optB88-vdW gives an Al atom occupying a Si lattice site (site 1 of 3) in rhombohedral PtNi$_2$Si$_3$ (space group R3m, no. 160) (1 in 12) a DOS near E$_F$ (about ±0.4 eV) of 0.400 states/eV per atom.
r²SCAN predicts that rhombohedral BaMg$_2$Au (space group R3m, no. 160) has a DOS near E$_F$ (about ±0.4 eV) of 0.682 states/eV per atom.
r²SCAN+D3(BJ)-ATM predicts that a Na atom occupying a Ca lattice site in tetragonal CaCuPtGe$_2$ (space group I$\bar{4}$m2, no. 119) (1 in 5) has a DOS near E$_F$ (about ±0.4 eV) of 0.411 states/eV per atom.
GGA-PBEsol gives Zr substituting for Hf (site 2 of 3) in Hf6C5 (space group R-3m) (1 in 18) a DOS near E$_F$ (about ±0.4 eV) of 0.408 states/eV per atom.